Computed values

According to DFT (r2SCAN), GdAuAl3 (space group I4mm) has a maximum atomic magnetic moment μ_max of 7.13 μB, a saturation magnetization of 0.00 T, a magnitude of the spin polarization at the Fermi level of 0.0 % and an energy gain of the FM state over the most stable alternative spin configuration of -6 meV per magnetic atom.
According to DFT (r2SCAN), LiTlPdF6 (space group R-3) has a maximum atomic magnetic moment μ_max of 1.44 μB, a saturation magnetization of 0.00 T and an energy gain of the FM state over the most stable alternative spin configuration of -9 meV per magnetic atom.